DFT results

Calculations on gaseous La(NH2)(OEt)2⁻ (doublet, anion of: amidodiethoxolanthanum) with ωB97X-D3(BJ) yield a net Hirshfeld charge on the La atom of 0.25 e, a net charge on the amido ligand from Hirshfeld population analysis of -0.39 e, a Hirshfeld charge on one –OCH2CH3 ligand of -0.43 e, a Hirshfeld spin density on La of 0.95, a Hirshfeld spin population on the NH2 ligand of 0.01 and a Hirshfeld spin population on each ethoxo ligand of 0.02.